First-principles data

With r2SCAN+rVV10, we obtain for the hexagonal silicon nitride (10$\bar{1}$0)/barium tritelluride (100) interface a separation work of 1.26 J/m², a smallest cross-interface atomic separation of 2.50 Å and an interfacial dipole of -0.500 eV.

Calculations on the cobalt aluminide (111)/nickel monoaluminide (111) interface, lattice match 4 with r2SCAN+rVV10 yield a separation work of 6.02 J/m², a smallest cross-interface atomic separation of 2.43 Å and a contact potential difference of 0.245 eV.